Calculated properties

HfSiO4 (space group Pmn21), (100) surface, 6.0 Å film; PBEsol; E_vac − E_VBM 7.15 eV